{"compound": "bond scission in HCOOH* to give HCO* and OH* on Mo(321) with a pre-existing CO adlayer of density 9.0 nm⁻²", "system": "1.11 nm² surface supercell", "method": "harmonic transition-state theory on RPBE//rev-vdW-DF2", "remark": "the layer has a lower arrangement that the search missed; the barrier may be too high, as the path starts above the reactants' lowest state; the layer rearranges into a higher form than its reference, and a lower one may exist; the search may have missed a lower arrangement of the layer; any barrier to entering the layer is left out", "log10(reaction probability per collision from the gas) at 300 °C, site blocking by the layer ignored": -7.3}
{"compound": "the reaction (CH3)2NNH2* → CH3N(CH2)NH2* + H* on Ru(0001) precovered with 1.3 dmpd per nm²", "system": "1.59 nm² cell, dmpd: 2,4-dimethylpentadienyl", "method": "harmonic transition-state theory on r2SCAN+rVV10//rev-vdW-DF2", "remark": "the same calculation in rev-vdW-DF2 missed its lab check on clean surfaces' barriers; any barrier to entering the layer is left out; may be too fast, as any rise to the separated fragments isn't counted", "log10(reaction probability per collision from the gas) at 300 °C, site blocking by the layer ignored": 0.0}
{"compound": "Si₂H₆* dissociating to SiH₃SiH₂* + H* on Ir(111) at 2.5 Me-amd/nm²", "system": "1.61 nm² cell, Me-amd: N,N'-dimethylacetamidinate", "method": "harmonic transition-state theory on optB88-vdW//rev-vdW-DF2", "remark": "the same calculation in rev-vdW-DF2 missed its lab check on clean surfaces' barriers; the saddle is mainly another motion than the bond's breaking; further bonds break past the saddle", "log10(reaction probability per collision from the gas) at 300 °C, site blocking by the layer ignored": -1.7}